Calculated properties

tetragonal Co₂RuGa₃ (space group P4/mmm) was studied in r2SCAN, where its optical absorption per unit volume of a small spherical particle in water between 400 and 700 nm equals 18 μm²/μm³ and its optical absorption per unit volume of a small spherical particle in water between 700 and 1350 nm equals 6.2 μm²/μm³.
Within r2SCAN, Y7S8 (space group Fm-3m) is found to have an optical absorption per unit volume of a small spherical particle in water between 400 and 700 nm of 40 μm²/μm³ and an optical absorption per unit volume of a small spherical particle in water between 700 and 1350 nm of 12 μm²/μm³.
Cu2PdSi (space group I-4m2) was studied in r2SCAN, where its optical absorption per unit volume of a small spherical particle in water between 400 and 700 nm equals 25 μm²/μm³ and its optical absorption per unit volume of a small spherical particle in water between 700 and 1350 nm equals 4.7 μm²/μm³.
Within r2SCAN, BiZrSi2O8 (space group I-4m2) is found to have an optical absorption per unit volume of a small spherical particle in water between 400 and 700 nm of 8.9 μm²/μm³ and an optical absorption per unit volume of a small spherical particle in water between 700 and 1350 nm of 14 μm²/μm³.
Within r2SCAN, tetragonal CeGa₆ (space group P4/nbm) is found to have an optical absorption per unit volume of a small spherical particle in water between 400 and 700 nm of 9.1 μm²/μm³ and an optical absorption per unit volume of a small spherical particle in water between 700 and 1350 nm of 3.4 μm²/μm³.
hexagonal Zr₅InPb₃ (space group P6₃/mcm) was studied in r2SCAN, where its optical absorption per unit volume of a small spherical particle in water between 400 and 700 nm equals 13 μm²/μm³ and its optical absorption per unit volume of a small spherical particle in water between 700 and 1350 nm equals 4.9 μm²/μm³.
Within r2SCAN, Ho3Tl5 (space group Cmcm) is found to have an optical absorption per unit volume of a small spherical particle in water between 400 and 700 nm of 15 μm²/μm³ and an optical absorption per unit volume of a small spherical particle in water between 700 and 1350 nm of 4.1 μm²/μm³.
tetragonal Ca₂Zn₄AlGe₃ (space group P4̄m2) was studied in r2SCAN, where its optical absorption per unit volume of a small spherical particle in water between 400 and 700 nm equals 9.3 μm²/μm³ and its optical absorption per unit volume of a small spherical particle in water between 700 and 1350 nm equals 7.1 μm²/μm³.
Sc2Rh5AgB2 (space group P4/mbm) was studied in r2SCAN, where its optical absorption per unit volume of a small spherical particle in water between 400 and 700 nm equals 14 μm²/μm³ and its optical absorption per unit volume of a small spherical particle in water between 700 and 1350 nm equals 4.0 μm²/μm³.
orthorhombic Sr₂Pd₅Cu₅ (space group Pmmm) was studied in r2SCAN, where its optical absorption per unit volume of a small spherical particle in water between 400 and 700 nm equals 20 μm²/μm³ and its optical absorption per unit volume of a small spherical particle in water between 700 and 1350 nm equals 6.8 μm²/μm³.
orthorhombic BaCaPtGa (space group Amm2) was studied in r2SCAN, where its optical absorption per unit volume of a small spherical particle in water between 400 and 700 nm equals 29 μm²/μm³ and its optical absorption per unit volume of a small spherical particle in water between 700 and 1350 nm equals 9.2 μm²/μm³.
hexagonal Ba₂Au₇Al₁₂ (space group P6̄) was studied in r2SCAN, where its optical absorption per unit volume of a small spherical particle in water between 400 and 700 nm equals 14 μm²/μm³ and its optical absorption per unit volume of a small spherical particle in water between 700 and 1350 nm equals 4.0 μm²/μm³.
Within r2SCAN, tetragonal TiVMo₂ (space group P4/mmm) is found to have an optical absorption per unit volume of a small spherical particle in water between 400 and 700 nm of 11 μm²/μm³ and an optical absorption per unit volume of a small spherical particle in water between 700 and 1350 nm of 4.2 μm²/μm³.
rhombohedral NiPt₂In₄ (space group R3̄m) was studied in r2SCAN, where its optical absorption per unit volume of a small spherical particle in water between 400 and 700 nm equals 18 μm²/μm³ and its optical absorption per unit volume of a small spherical particle in water between 700 and 1350 nm equals 4.4 μm²/μm³.
tetragonal EuMn₄Al₈ (space group I4/mmm) was studied in r2SCAN, where its optical absorption per unit volume of a small spherical particle in water between 400 and 700 nm equals 15 μm²/μm³ and its optical absorption per unit volume of a small spherical particle in water between 700 and 1350 nm equals 5.5 μm²/μm³.
Within r2SCAN, orthorhombic YMgSi₃ (space group Cmcm) is found to have an optical absorption per unit volume of a small spherical particle in water between 400 and 700 nm of 16 μm²/μm³ and an optical absorption per unit volume of a small spherical particle in water between 700 and 1350 nm of 4.8 μm²/μm³.
Within r2SCAN, cubic BeAlB (space group F4̄3m) is found to have an optical absorption per unit volume of a small spherical particle in water between 400 and 700 nm of 0.82 μm²/μm³ and an optical absorption per unit volume of a small spherical particle in water between 700 and 1350 nm of 0.02 μm²/μm³.
Within r2SCAN, rhombohedral YScCS (space group R3m) is found to have an optical absorption per unit volume of a small spherical particle in water between 400 and 700 nm of 12 μm²/μm³ and an optical absorption per unit volume of a small spherical particle in water between 700 and 1350 nm of 3.5 μm²/μm³.
Within r2SCAN, Ni9Sn2Sb (space group P4/mmm) is found to have an optical absorption per unit volume of a small spherical particle in water between 400 and 700 nm of 21 μm²/μm³ and an optical absorption per unit volume of a small spherical particle in water between 700 and 1350 nm of 2.9 μm²/μm³.
Within r2SCAN, rhombohedral Mg₈Au₆Al (space group R3̄) is found to have an optical absorption per unit volume of a small spherical particle in water between 400 and 700 nm of 16 μm²/μm³ and an optical absorption per unit volume of a small spherical particle in water between 700 and 1350 nm of 5.4 μm²/μm³.
Within r2SCAN, rhombohedral Ba₂Pd₆AuB (space group R3̄m) is found to have an optical absorption per unit volume of a small spherical particle in water between 400 and 700 nm of 20 μm²/μm³ and an optical absorption per unit volume of a small spherical particle in water between 700 and 1350 nm of 5.3 μm²/μm³.
IrPdPt6 (space group P4/mmm) was studied in r2SCAN, where its optical absorption per unit volume of a small spherical particle in water between 400 and 700 nm equals 9.9 μm²/μm³ and its optical absorption per unit volume of a small spherical particle in water between 700 and 1350 nm equals 1.8 μm²/μm³.
Within r2SCAN, tetragonal Sc₂Ni₂Au (space group P4/mbm) is found to have an optical absorption per unit volume of a small spherical particle in water between 400 and 700 nm of 17 μm²/μm³ and an optical absorption per unit volume of a small spherical particle in water between 700 and 1350 nm of 5.6 μm²/μm³.
Within r2SCAN, cubic Re₂Co₂₁B₆ (space group Fm3̄m) is found to have an optical absorption per unit volume of a small spherical particle in water between 400 and 700 nm of 12 μm²/μm³ and an optical absorption per unit volume of a small spherical particle in water between 700 and 1350 nm of 3.5 μm²/μm³.